* tetragonal Cu1 Ni2 Ru2(110) (I4/mmm), t_film = 5.5 Å: r2SCAN meta-GGA theoretical energy band gap 0.00 eV
* rhombohedral Al2 Ir1 La1(11-20) (R3m), t_film = 10.9 Å: HSE06 hybrid DFT theoretical energy band gap 0.00 eV
* trigonal Pb6 S5 Te1 (P-3m1): HSE06 hybrid DFT theoretical largest Eg near the Fermi energy 0.918 eV, theoretical gap between the highest occupied and lowest unoccupied levels 0.918 eV
* cubic Ir1 Pt3 (Pm-3m), Rh-for-Ir substitution, site fraction 1/8: DFT (PBEsol) substitution energy -0.40 eV
* tetragonal Al1 Ca1 Pt1(100) (P4/nmm), t_film = 6.3 Å: AM05 (remark: doubtful: it includes the strain energy of another functional's geometry) surface energy per unit area 1.21 J/m^2
* monoclinic K2 Se4 Sn1 Zr1 (P2/m), Hf-for-Zr substitution, site fraction 1/4: ωB97X (remark: doubtful) theoretical largest Eg near the Fermi energy 4.766 eV, theoretical gap between the highest occupied and lowest unoccupied levels 4.766 eV
* Ir3Co4 (R-3m), (11-20) surface, 6.6 Å film: r²SCAN+rVV10 work function 4.66 eV
* tetragonal Ag1 Sc2 Zr2 (I4/mmm): r²SCAN+D3(BJ) formation enthalpy -0.10 eV atom⁻¹
* orthorhombic Ge1 O1 Sr3 (Pnma), S-for-O substitution, site fraction 1/8: HSE06 hybrid DFT (remark: doubtful: it includes the strain energy of another functional's geometry) substitution energy 2.09 eV
* L12 YbIn3(111), t_film = 5.3 Å: DFT-LDA (remark: doubtful: it includes the strain energy of another functional's geometry) surface energy per unit area 0.76 J/m^2
* tetragonal Al1 In2 Zr1(100) (I4/mmm), t_film = 8.2 Å: HSE06 hybrid DFT (remark: doubtful) N(E) within ~0.2 eV of EF 0.592 states/eV per atom
* CoCr2Se4 (C2/m), (110) surface, 10.2 Å film: DFT (PBEsol) (remark: doubtful) surface energy per unit area 0.73 J/m^2
* rhombohedral Au4 Ca3 Sn1 (R-3m), Cu-for-Au substitution (14-fold site), site fraction 1/16: r2SCAN meta-GGA lattice parameter a 5.006 Å, lattice parameter c 24.99 Å, average of the 14 shortest interatomic distances from the doping site 3.340 Å, atomic volume change ΔΩ/Ω0 0.065 %
* YCrO4 (I41/amd), (110) surface, 10.0 Å film: PET-OMat-S (machine-learned potential) surface energy per unit area 0.63 J/m^2
* trigonal Ir1 Ni2 Ru4 (P3m1), Pt-for-Ru substitution (site 5 of 8), Pt doping level: 12.5%: DFT (PBEsol) N(E) within ~0.4 eV of EF 1.223 states/eV per atom
* CaCo2As2 (I4/mmm), (101) surface, 11.0 Å film: DFT (PBEsol) net magnetic moment μ 0.05 μB/atom
* Sn2TeSeO10 (C2): PBEsol+D3(BJ) (remark: doubtful: it includes the strain energy of another functional's geometry) formation enthalpy -1.06 eV atom⁻¹
* monoclinic Hf1 S1 Se3 Zr1 (Cm), nanosheet, 2-layer slab: rev-vdW-DF2 theoretical energy band gap 0.43 eV
* monoclinic Ga3 La1(001) (C2/m), t_film = 20.8 Å: HSEsol N(E) within ~0.2 eV of EF 0.228 states/eV per atom
* orthorhombic Fe2 Hf1 Si2(010) (Pbcm), t_film = 10.4 Å: DFT (PBEsol) (remark: doubtful) surface energy per unit area 2.62 J/m^2
* tetragonal Cs1 Li1 Mn1 Te2 (I-4m2), Cr-for-Mn substitution, site fraction 1/5: DFT (PBEsol) (remark: not the ground state) total spin moment ms of the cell 24 μ_B, largest atomic spin magnetic moment 4.285 μ_B
* Co3 Pd2 Pt1, (100)-cut slab, ca. 11 Å thick, in the ordered crystal's own setting, outermost Pd sites occupied by Ni: r2SCAN meta-GGA N(E) within ~0.2 eV of EF 0.910 states/eV per atom, spin polarisation in the vicinity of the Fermi level -71.49 %, largest atomic spin magnetic moment 2.167 μ_B
* tetragonal C2 Ca1 Ru2(100) (I4/mmm), t_film = 3.8 Å: r²SCAN+SOC surface energy per unit area 1.44 J/m^2
* La2Cu3Ga6 (P31m), neutral Cu-on-Ga antisite (3-fold site), 33-atom cell, from the pure elements: HSE06 hybrid DFT (remark: doubtful: it includes the strain energy of another functional's geometry) E_form 0.89 eV